{"compound": "ScMo2", "space_group": "Fd-3m", "method": "r2SCAN", "theoretical density [g/cc]": 7.24, "signed distance to the hull of all other phases (positive above) [meV per atom]": 20, "cohesive energy [eV/atom]": 5.06, "electronic density of states at the Fermi level N(EF) [per eV per atom]": 1.01}
{"compound": "YIr2P", "space_group": "I4_1/amd", "method": "r2SCAN", "theoretical density [g/cc]": 12.14, "signed distance to the hull of all other phases (positive above) [meV per atom]": -9, "cohesive energy [eV/atom]": 6.53, "electronic density of states at the Fermi level N(EF) [per eV per atom]": 0.44}
{"compound": "ScTiN2", "space_group": "P4/mmm", "method": "r2SCAN", "theoretical density [g/cc]": 4.85, "signed distance to the hull of all other phases (positive above) [meV per atom]": 37, "cohesive energy [eV/atom]": 6.60, "electronic density of states at the Fermi level N(EF) [per eV per atom]": 0.28}
{"compound": "Hf2AsTe2", "space_group": "R-3m", "method": "r2SCAN", "theoretical density [g/cc]": 8.52, "signed distance to the hull of all other phases (positive above) [meV per atom]": -3, "cohesive energy [eV/atom]": 5.09, "electronic density of states at the Fermi level N(EF) [per eV per atom]": 0.29}
{"compound": "BaAl4", "space_group": "I4/mmm", "expt.": "density 3.54 g/cm³ (X-ray density)", "method": "r2SCAN", "theoretical density [g/cc]": 3.45, "cohesive energy [eV/atom]": 3.56, "electronic density of states at the Fermi level N(EF) [per eV per atom]": 0.232}
{"compound": "gallium tantalate (GaTaO4)", "space_group": "Pnc2", "method": "r2SCAN", "theoretical density [g/cc]": 8.19, "signed distance to the hull of all other phases (positive above) [meV per atom]": 27, "cohesive energy [eV/atom]": 6.35}
{"compound": "Tb3AlS6", "space_group": "Cmc2_1", "method": "r2SCAN+rVV10", "theoretical density [g/cc]": 5.10, "signed distance to the hull of all other phases (positive above) [meV per atom]": 4}
{"compound": "Cu2ZnSiS4", "space_group": "Pmn21", "expt.": "density 3.97 g/cm³ (orthorhombic wurtz-stannite, calculated from X-ray cell)", "method": "r2SCAN+rVV10", "theoretical density [g/cc]": 4.09, "signed distance to the hull of all other phases (positive above) [meV per atom]": -16, "cohesive energy [eV/atom]": 4.06}
{"compound": "BaSrBiSbO6", "space_group": "R3", "method": "r2SCAN", "theoretical density [g/cc]": 7.06, "signed distance to the hull of all other phases (positive above) [meV per atom]": 20, "cohesive energy [eV/atom]": 4.77}
{"compound": "Lu5GeS5", "space_group": "C2/m", "method": "r2SCAN", "theoretical density [g/cc]": 7.50, "signed distance to the hull of all other phases (positive above) [meV per atom]": -16, "cohesive energy [eV/atom]": 5.69, "electronic density of states at the Fermi level N(EF) [per eV per atom]": 0.17}
{"compound": "Li6Sr2Mg", "space_group": "P-3m1", "method": "r2SCAN", "theoretical density [g/cc]": 1.54, "signed distance to the hull of all other phases (positive above) [meV per atom]": 24, "cohesive energy [eV/atom]": 1.64, "electronic density of states at the Fermi level N(EF) [per eV per atom]": 0.55}
{"compound": "SiC4N4H10", "space_group": "P2_1", "method": "r2SCAN", "theoretical density [g/cc]": 1.14, "signed distance to the hull of all other phases (positive above) [meV per atom]": 288, "cohesive energy [eV/atom]": 4.18}